DFT results

Lu2Ti2O5Se2 in I4/mmm | r2SCAN | average volume of lutetium atoms by Bader partitioning 12.7 Å^3 | average volume of titanium atoms by Bader partitioning 7.3 Å^3 | average volume of oxygen atoms by Bader partitioning 14.4 Å^3 | average volume of selenium atoms by Bader partitioning 27.8 Å^3
Fe6CoPt5 in Immm | r2SCAN | average volume of iron atoms by Bader partitioning 10.2 Å^3 | average volume of cobalt atoms by Bader partitioning 11.7 Å^3 | average volume of platinum atoms by Bader partitioning 18.0 Å^3
La4Ru2Cu in Cm | r2SCAN | average volume of lanthanum atoms by Bader partitioning 27.1 Å^3 | average volume of ruthenium atoms by Bader partitioning 28.1 Å^3 | average volume of copper atoms by Bader partitioning 26.5 Å^3
LiVMoO4Cl in P2_1/m | r²SCAN+U | average volume of lithium atoms by Bader partitioning 3.3 Å^3 | average volume of vanadium atoms by Bader partitioning 10.0 Å^3 | average volume of molybdenum atoms by Bader partitioning 11.1 Å^3 | average volume of oxygen atoms by Bader partitioning 16.6 Å^3 | average volume of chlorine atoms by Bader partitioning 29.4 Å^3
ScRh2Sb2 in Pmmn | r2SCAN | average volume of scandium atoms by Bader partitioning 10.9 Å^3 | average volume of rhodium atoms by Bader partitioning 20.4 Å^3 | average volume of antimony atoms by Bader partitioning 23.2 Å^3
Ba2Ag4Sn3Sb in P-4m2 | r2SCAN | average volume of barium atoms by Bader partitioning 28.1 Å^3 | average volume of silver atoms by Bader partitioning 24.3 Å^3 | average volume of tin atoms by Bader partitioning 28.7 Å^3 | average volume of antimony atoms by Bader partitioning 31.1 Å^3
AgAsSe in P2_1 | r2SCAN | average volume of silver atoms by Bader partitioning 21.4 Å^3 | average volume of arsenic atoms by Bader partitioning 24.5 Å^3 | average volume of selenium atoms by Bader partitioning 25.9 Å^3
Sr3C3H2 in Cmcm | r2SCAN | average volume of strontium atoms by Bader partitioning 20.1 Å^3 | average volume of carbon atoms by Bader partitioning 17.4 Å^3 | average volume of hydrogen atoms by Bader partitioning 17.2 Å^3